Calculated properties

## KCuF3 in Pm-3m
r2SCAN meta-GGA results
mean density of states in a window of roughly ±0.4 eV centred on E_F: 0.338 states/eV per atom

## orthorhombic Co3NiSi8 in Cmmm, No. 65, neutral Ni-on-Si antisite defect (Ni_Si) (next to 2 Co and 2 Ni), 24-atom cell
r2SCAN meta-GGA results
mean density of states in a window of roughly ±0.4 eV centred on E_F: 0.390 states/eV per atom

## tetragonal Cd6SnSb in P4/mmm, No. 123, Cd-site Pb (Pb_Cd) (next to 8 Cd and 2 Sb), 16.7% Pb
PBE+SOC results
mean density of states in a window of roughly ±0.4 eV centred on E_F: 0.441 states/eV per atom

## orthorhombic TaIrSi in Pnma, No. 62, Si-site Ga (Ga_Si), 25% Ga
r2SCAN meta-GGA results
mean density of states in a window of roughly ±0.4 eV centred on E_F: 0.370 states/eV per atom

## HfSn3Te8, two-dimensional (2D) nanosheet
optB88-vdW results
mean density of states in a window of roughly ±0.4 eV centred on E_F: 0.476 states/eV per atom

## trigonal SiSn in P3m1, No. 156, Sn-site Bi (Bi_Sn) (next to 4 Sn), 1 in 12
DFT-LDA results
mean density of states in a window of roughly ±0.4 eV centred on E_F: 0.193 states/eV per atom

## Ti3C2Si in P63/mmc, neutral C vacancy, 48-atom cell
r2SCAN meta-GGA results
mean density of states in a window of roughly ±0.4 eV centred on E_F: 0.330 states/eV per atom

## monoclinic Ag5HgSn2 in Pm, No. 6, Ag-site Pb (Pb_Ag) (site 5 of 5), 5% Pb
DFT (PBEsol) results
mean density of states in a window of roughly ±0.4 eV centred on E_F: 0.302 states/eV per atom

## tetragonal WSi2, W-site Mo (Mo_W), under -2.4% of biaxial strain in the (001) plane, 1 in 9
DFT (PBE) results
mean density of states in a window of roughly ±0.4 eV centred on E_F: 0.149 states/eV per atom

## rhombohedral HfZrCO in R3m, No. 160, neutral Zr-on-Hf antisite defect (Zr_Hf), 28-atom cell
r2SCAN+SOC results
mean density of states in a window of roughly ±0.4 eV centred on E_F: 0.277 states/eV per atom

## monoclinic AuSn4 in C2/c, No. 15
DFT (PBEsol) results
mean density of states in a window of roughly ±0.4 eV centred on E_F: 0.413 states/eV per atom

## Cr2Se3 in R-3
DFT-LDA results
remark: doubtful: the average over energy may be far from the value at the Fermi level itself, and can even change the other way
mean density of states in a window of roughly ±0.4 eV centred on E_F: 0.352 states/eV per atom